DFT-r2SCAN predicts that ordered Hg₀.₅Cd₀.₅I₂ in P1̄, #2 has a volume of 40.1 Å³/atom.
r2SCAN+rVV10 gives Pb₃MnTe₄ in Pm3̄m, #221 a calculated electronic band gap of 0.34 eV.
r2SCAN+U predicts that langasite-type Ba₃Fe₃NbSi₂O₁₄ has a modulus of elasticity in shear of 39 GPa and a modulus of elasticity of 103 GPa.
DFT-PBEsol gives Ti₃Pt₂AuO in Fd3̄m, #227 a modulus of elasticity in shear of 62 GPa and a modulus of elasticity of 170 GPa.
r2SCANh gives lead metasilicate in Pm3̄m, #221 a calculated electronic band gap of 2.98 eV.
r2SCAN+rVV10 gives Zn2AlAsSe2 in Cmc21 a formation energy from the elements of -0.74 eV atom⁻¹.
DFT-r2SCAN gives Sr2PaP3 in C2/m (remark: without LO-TO splitting) a highest Γ-point phonon frequency of 310 cm-1.
DFT-r2SCAN predicts that ScAsS in P21/m has a volume of 22.2 Å³/atom.